Calculated properties

1. methylated a-SiO2 (SiOCH model) with 2.8 Si-CH3 and 1.4 OH per nm², reaction O-H* + Ru(EtCp)2 → O-Ru(EtCp)* + EtCpH (Ru(EtCp)2 = bis(ethylcyclopentadienyl)ruthenium) at a full inhibitor layer of tris(dimethylamino)(methyl)silane (bound by SiMe(NMe2)3 + H* → SiC5H15N2* + C2H7N; 0.7 per nm²), 1.45 nm² cell, gas at 10 Pa: transition-state theory on r2SCAN+rVV10 (remark: not checked against measurements; one patch of a glass that a learned potential made; the slab may have a lower form; with estimated vibrations) E_a(from adsorbed state, 250 °C) in the Arrhenius rate law 2.33 eV, log10(A / s⁻¹) for the reaction from the adsorbed state at 250 °C 13.2, log10(k/s⁻¹) from the adsorbed state at 250 °C -9.3, common logarithm of the rate coefficient for the reverse process (per second) at 250 °C 7.8, Arrhenius activation energy of the gaseous product's desorption step, 250 °C 1.39 eV, log10 of the pre-exponential factor for product desorption in s⁻¹ at 250 °C 19.2
2. hydroxylated (-111) face of monoclinic-phase HfO2 bearing 2.3 terminal and 2.3 bridging OH groups per square nanometer, C atom (in C5H13O2Si; bonded to 3 H and O; one of 2 alike) of the adsorbed product of the step O-H* + Si(nPr)(OMe)3 → O-Si(nPr)(OMe)2* + MeOH, coverage 0.76 per nm²: r2SCAN+rVV10 (remark: the product may have lower forms) d(C–H) 1.09 Å, d(C–O) 1.43 Å, height z (z = 0 at the top heavy atom of the adsorbate-free surface) 1.4 Å
3. Mn-doped (10-13)[1-210] symmetric tilt GB in hcp Ru, one solute atom per 0.67 nm²: GGA-PBEsol (remark: the same calculation in r2SCAN missed its lab check) minimum segregation energy over all sites, relative to a substitutional site in bulk Ru (negative if bound) -0.18 eV
4. V_O defect in the interface region of a-Al2O3 on a-InGaZnO4, 5.1 Å into the amorphous Al2O3 from interface 1, at a site bonded to 4 Al, Fermi level at the VBM of amorphous InGaZnO4, against O2 molecules: HISS (remark: one site in one model; not checked against measurements) formation energy for a defect charge of +1 2.93 eV, formation energy for a defect charge of 0 6.98 eV
5. amorphous In-Ga oxide (In:Ga = 1:2), In atom (neighbours O at 2.14, 2.14, 2.18, 2.34, 2.59 and 2.60 Å; H at 1.90 Å; nearest metal In at 3.09 Å; 1.9 Å from the defect) at an O vacancy holding one H (charge +1; as H on metal; the missing O was bonded to 4 In; nearest metals In at 2.1 Å, In at 2.2 Å, In at 2.3 Å, Ga at 3.3 Å and In at 3.6 Å): LAK on r2SCAN geometries (remark: such values missed their lab check, which had only other elements; a learned potential made the glass) ¹¹⁵In NMR quadrupolar coupling parameter C_Q 228 MHz, quadrupolar asymmetry parameter η_Q 0.73
6. polar orthorhombic (Pca21) ZrO2 with Sc on 6.25% of the cation sites and compensating vacancies on 1.56% of the O sites, (111) film at -3% biaxial strain, one quasi-random Zr30Sc2O63 cell, single domain, axis 1 the long one and 3 along the polarization as counted from fluorite: GGA-PBEsol (remark: not checked against measurements) elastic stiffness constant C44 77 GPa, elastic stiffness constant C55 84 GPa, elastic stiffness constant C66 118 GPa
7. Si, germanium–zinc complex (Ge_Si–Zn_Si), charge +1, spin 3/2, about C3v symmetry, nucleus: Si with 3 Si at 2.34 Å and 1 Zn at 2.44 Å, 2.44 Å from the atom with the most spin, mean of 3 alike: DD-PBE0 on HSE06 geometries (remark: the ground state is unsure; probably depends on the cell's size; sensitive to the k-mesh; the isotropic part lacks core polarization) isotropic hyperfine constant a(²⁹Si) -14.1 MHz, anisotropic ²⁹Si hyperfine constant b (A∥ = a + 2b) -8.15 MHz
8. surface reaction NH3* → NH2* + H* on the (111) face of iridium at an initial methylcyclopentadienyl (MeCp) coverage of 1.2 nm⁻², 1.61 nm² cell: optB88-vdW//rev-vdW-DF2 (remark: the same calculation in rev-vdW-DF2 missed its lab check on clean surfaces' barriers; the clean surface's cell may differ in width) ΔE_a,app (covered − clean), with gas-phase reference states 0.14 eV
9. gas-phase dissociative electron attachment e⁻ + HfCl(NMe2)2 → Hf(NMe2)2 + Cl⁻: PBE0-D3(BJ)//ωB97X-D3(BJ) (remark: not checked against measurements) thermochemical threshold at 0 K 1.79 eV
10. free-standing (-101) slab of monoclinic (P21/c) ZrO2 with 8 cation layers, with 3 × (O replaced by NH) on each face per 35 Å² cell: LDA on r2SCAN+rVV10 geometries (remark: not checked against measurements) surface energy (mean of both faces, relative to the crystal and free NH3 and H2O at 0 K) 2.8 J m⁻², ΔE vs. bulk m-phase (P21/c) and free NH3 and H2O at 0 K 768.2 meV per cation, substitution energy relative to the clean slab, per O replaced by NH, with NH3 as reactant and H2O as by-product (negative if exothermic) 0.932 eV
11. monoclinic (P21/c) HfO2 with Ba on 6.25% of the cation sites and compensating vacancies on 3.12% of the O sites, clamped to the polar phase's (001) plane at 0% biaxial strain, in its own lowest orientation, one quasi-random Hf30Ba2O62 cell: DFT-LDA (remark: not checked against measurements) tr(ε^S)/3 (static, relative) 18.5, clamped static out-of-plane κ for the long axis along the film normal and the 2-fold axis in the film plane 15.6, mean electronic dielectric constant 4.95, lowest eigenvalue of the clamped static dielectric tensor 15.4, intermediate principal static κ at fixed strain 19.5, largest principal static ε_r at constant strain 20.4
12. reaction NbO(g) + e⁻ → Nb⁺(g) + O⁻(g) + e⁻: CCSD(T)//ωB97X-D3(BJ) (remark: not checked against measurements; some of this molecule's thresholds have a large triples correction; an atom's spin-orbit lowering may be too small) thermochemical threshold at 0 K 13.12 eV